Computed values

[DFT-PBE] HfNbZrTiO8 (space group I-4): magnetization M = 0.03 Bohr magnetons per atom